WS2 with Nb impurities at 10^20.7 cm⁻³, grown at 1100 °C under conditions corresponding to 0.65 on a scale from anion-poor (0) to anion-rich (1) by VASP (PBEsol) (remark: an upper limit) -> base-10 logarithm of the compensating charge per cubic centimeter 12
PbHfSnO6 [P42nm] by HSE06+D3 -> volume 12.6 Å3/atom
MgHg2 [Pnma] by DFT (r2SCAN) -> density ρ 10.77 g/cc, E_hull (compound itself excluded from the hull) 30 meV/atom, cohesive energy of the solid 1.00 eV atom⁻¹, total density of states (TDOS) at EF 0.35 per eV per atom
LaPdGe [P4/nmm] by DFT (r2SCAN) -> density ρ 7.67 g/cc, cohesive energy of the solid 4.83 eV atom⁻¹, total density of states (TDOS) at EF 0.961 per eV per atom